DFT results

InNi2Zr in Pmma was studied in DFT-r2SCAN, where its permittivity at 633 nm (ε1) equals -4.3 and its permittivity at 633 nm (ε2) equals 22.
Within DFT-r2SCAN, BaMg3Zn in P21/m is found to have a permittivity at 633 nm (ε1) of -13 and a permittivity at 633 nm (ε2) of 17.
Within DFT-r2SCAN, InNb4S8 in P63/mmc is found to have a permittivity at 633 nm (ε1) of 13 and a permittivity at 633 nm (ε2) of 4.5.
B2NbO6Yb in R-3 was studied in DFT-r2SCAN, where its permittivity at 633 nm (ε1) equals 3.7 and its permittivity at 633 nm (ε2) equals 0.05.
cubic perovskite BaRuO3 in Pm-3m was studied in DFT-r2SCAN, where its permittivity at 633 nm (ε1) equals 3.0 and its permittivity at 633 nm (ε2) equals 1.3.
Ga2N2NbTi3 in P3m1 was studied in DFT-r2SCAN, where its permittivity at 633 nm (ε1) equals 6.8 and its permittivity at 633 nm (ε2) equals 22.
BaGe2Pd2 in P4/nmm was studied in DFT-r2SCAN, where its permittivity at 633 nm (ε1) equals -9.9 and its permittivity at 633 nm (ε2) equals 10.
Within r2SCAN+rVV10, Rb2Pt2Cd in R-3m is found to have a permittivity at 633 nm (ε1) of -3.5 and a permittivity at 633 nm (ε2) of 4.7.
C2HfSn2Zr3 in P3m1 was studied in DFT-r2SCAN, where its permittivity at 633 nm (ε1) equals 3.9 and its permittivity at 633 nm (ε2) equals 16.
Within DFT-r2SCAN, NiPt3Si4 in P21/m is found to have a permittivity at 633 nm (ε1) of 8.1 and a permittivity at 633 nm (ε2) of 14.
Within DFT-r2SCAN, Al3AuNi2Zr3 in P-62m is found to have a permittivity at 633 nm (ε1) of 2.8 and a permittivity at 633 nm (ε2) of 24.
Ge2InYb2 in P4/mbm was studied in DFT-r2SCAN, where its permittivity at 633 nm (ε1) equals 2.1 and its permittivity at 633 nm (ε2) equals 17.
CuRuSi2Y in I-4m2 was studied in DFT-r2SCAN, where its permittivity at 633 nm (ε1) equals -1.8 and its permittivity at 633 nm (ε2) equals 15.
AgCa4Pd3 in Pmm2 was studied in DFT-r2SCAN, where its permittivity at 633 nm (ε1) equals -7.1 and its permittivity at 633 nm (ε2) equals 13.
Within DFT-r2SCAN, Ga2HfSc in Amm2 is found to have a permittivity at 633 nm (ε1) of 0.27 and a permittivity at 633 nm (ε2) of 15.
Within DFT-r2SCAN, Ag3Ge4InSr2 in P-4m2 is found to have a permittivity at 633 nm (ε1) of 4.1 and a permittivity at 633 nm (ε2) of 15.
Within DFT-r2SCAN, AuCaSi3Y in Fmmm is found to have a permittivity at 633 nm (ε1) of 9.2 and a permittivity at 633 nm (ε2) of 16.
NiPdTaTi in P4mm was studied in DFT-r2SCAN, where its permittivity at 633 nm (ε1) equals -0.18 and its permittivity at 633 nm (ε2) equals 30.
Within DFT-r2SCAN, VWRh2 in P4/mmm is found to have a permittivity at 633 nm (ε1) of 4.8 and a permittivity at 633 nm (ε2) of 46.
Ga4Ir3Ru in Pmmm was studied in DFT-r2SCAN, where its permittivity at 633 nm (ε1) equals 3.1 and its permittivity at 633 nm (ε2) equals 16.
Within DFT-r2SCAN, NbPt6Sc in P4/mmm is found to have a permittivity at 633 nm (ε1) of 24 and a permittivity at 633 nm (ε2) of 40.
Within DFT-r2SCAN, B5Y2 in P21/c is found to have a permittivity at 633 nm (ε1) of 3.9 and a permittivity at 633 nm (ε2) of 14.
AuLa3Zn2 in P4/mmm was studied in DFT-r2SCAN, where its permittivity at 633 nm (ε1) equals -6.4 and its permittivity at 633 nm (ε2) equals 20.
Within DFT-r2SCAN, YAg8 in I4/mmm is found to have a permittivity at 633 nm (ε1) of -15 and a permittivity at 633 nm (ε2) of 8.1.
Within DFT-r2SCAN, AgAuInLa in F-43m is found to have a permittivity at 633 nm (ε1) of -10 and a permittivity at 633 nm (ε2) of 10.
CuSb2 in Pnnm was studied in DFT-r2SCAN, where its permittivity at 633 nm (ε1) equals -21 and its permittivity at 633 nm (ε2) equals 28.
Pd4PtTi2 in C2/m was studied in DFT-r2SCAN, where its permittivity at 633 nm (ε1) equals 11 and its permittivity at 633 nm (ε2) equals 30.
Ti2Pd8P in Immm was studied in DFT-r2SCAN, where its permittivity at 633 nm (ε1) equals 7.2 and its permittivity at 633 nm (ε2) equals 32.
Within DFT-r2SCAN, Hf4CuIn in P4/mmm is found to have a permittivity at 633 nm (ε1) of 8.0 and a permittivity at 633 nm (ε2) of 25.
Ta5W4Rh in P4/mmm was studied in DFT-r2SCAN, where its permittivity at 633 nm (ε1) equals -5.6 and its permittivity at 633 nm (ε2) equals 21.
ErPd2Ge in Pnma was studied in DFT-r2SCAN, where its permittivity at 633 nm (ε1) equals 3.7 and its permittivity at 633 nm (ε2) equals 24.
Cu8Mg3Y in R3m was studied in DFT-r2SCAN, where its permittivity at 633 nm (ε1) equals -13 and its permittivity at 633 nm (ε2) equals 12.